hybrid DFT (HSE06) predicts that a substitutional Ni impurity at the Zn site in AuZnGe (space group F$\bar{4}$3m, #216) (1 out of 8) has an average DOS within approximately ±0.4 eV of the Fermi level of 0.296 states/eV per atom.

PBEsol+SOC predicts that a (0001) slab of Co$_2$Se$_3$ (space group R$\bar{3}$c, #167) (slab thickness = 5.2 Å) has an average DOS within approximately ±0.4 eV of the Fermi level of 0.899 states/eV per atom, a maximum local spin moment of 1.455 Bohr magnetons and a highest atom-resolved orbital moment m$_L$ in absolute value of 0.092 Bohr magnetons.

hybrid DFT (HSE06) gives Y$_8$IrSi$_{15}$ (space group P$\bar{6}$m2, #187) an average DOS within approximately ±0.4 eV of the Fermi level of 0.350 states/eV per atom.

r²SCAN+SOC gives LaAu$_2$ZnAl (space group F222, #22) an average DOS within approximately ±0.4 eV of the Fermi level of 0.579 states/eV per atom.

DFT (r2SCAN) predicts that Pd substituting for Ni (4-fold site) in Ca2CoNi3As4 (space group C222) (1 in 9) has an average DOS within approximately ±0.4 eV of the Fermi level of 0.463 states/eV per atom, a spin polarisation of the electronic states near the Fermi level of -9.26 %, a total spin moment m$_s$ of the cell of 5.446 Bohr magnetons and a maximum local spin moment of 1.579 Bohr magnetons.

DFT (r2SCAN) gives a neutral Pd vacancy in Sc2PdZn5 (space group P21/m) (32-atom cell) an average DOS within approximately ±0.4 eV of the Fermi level of 0.421 states/eV per atom.

DFT (r2SCAN) predicts that C substituting for B in Ti4BN2 (space group Cmcm) (1 in 6) has an average DOS within approximately ±0.4 eV of the Fermi level of 0.415 states/eV per atom.

DFT (r2SCAN) predicts that a substitutional Cu impurity at the Mo site in MoP (space group P3m1, #156) (1 out of 18) has an average DOS within approximately ±0.4 eV of the Fermi level of 0.366 states/eV per atom.

HISS predicts that a substitutional Br impurity at the N site in epsilon-Co$_3$N (1 out of 6) has an average DOS within approximately ±0.4 eV of the Fermi level of 0.103 states/eV per atom, a spin polarisation of the electronic states near the Fermi level of 79.17 %, a total spin moment m$_s$ of the cell of 36 Bohr magnetons and a maximum local spin moment of 2.356 Bohr magnetons.

DFT (r2SCAN) predicts that a substitutional Al impurity at the Zn site (site 1 of 3) in Sr$_2$Pd$_3$CuZn$_4$ (space group P$\bar{4}$m2, #115) (12.5% Al doping) has an average DOS within approximately ±0.4 eV of the Fermi level of 0.416 states/eV per atom.

DFT (PBEsol) gives a substitutional Mo impurity at the Zr site in Sc$_2$ZrN$_3$ (space group P$\bar{3}$m1, #164) (1 out of 4) an average DOS within approximately ±0.4 eV of the Fermi level of 0.233 states/eV per atom.

hybrid DFT (HSE06) predicts that a substitutional As impurity at the Si site in Ti$_5$Si$_2$Bi (space group Fmmm, #69) (1 out of 8) has an average DOS within approximately ±0.4 eV of the Fermi level of 0.652 states/eV per atom.

DFT (r2SCAN) gives a substitutional Na impurity at the Y site in AlB2-type YB$_2$ (1 out of 8) an average DOS within approximately ±0.4 eV of the Fermi level of 0.248 states/eV per atom.

DFT (PBEsol) gives a substitutional Cd impurity at the vanadium site in CV$_2$ (space group P$\bar{3}$m1, #164) (1 out of 18) an average DOS within approximately ±0.4 eV of the Fermi level of 0.612 states/eV per atom.

r²SCAN+rVV10 predicts that Ni$_3$Si (space group Pm$\bar{3}$m, #221) has an average DOS within approximately ±0.4 eV of the Fermi level of 0.602 states/eV per atom.

DFT-LDA gives Br substituting for Te (next to 3 Ti) in ZrTiSe2Te2 (space group P3m1) (1 in 8) an average DOS within approximately ±0.4 eV of the Fermi level of 0.566 states/eV per atom.